Computed values

Calculations on the etch step (*Si)2(*SiH)SiH + Br2(g) → (*Si)2SiHBr + *SiHBr (Br2 breaking the Si-Si dimer bond) on Si(100)-(2×1) passivated with one H per dimer atom (two per dimer) (1.18 nm² slab cell) with transition-state theory on ωB97M-V//r2SCAN+rVV10 (remark: r2SCAN+rVV10 missed its lab check on barriers; a lower path may exist) yield a log10 of the rate per empty site in s⁻¹ for gas-phase reactant at 1 Torr crossing the barrier at 25 °C of -8.1, a log10 of the rate per empty site in s⁻¹ for gas-phase reactant at 1 Torr crossing the barrier at 250 °C of -3.6, a log10 of the rate per empty site in s⁻¹ for gas-phase reactant at 1 Torr crossing the barrier at 600 °C of -1.1, a log10 of the unimolecular rate constant in s⁻¹ at 25 °C, adsorbed state to transition state of -0.7 and a log10 of the unimolecular rate constant in s⁻¹ at 250 °C, adsorbed state to transition state of 5.0.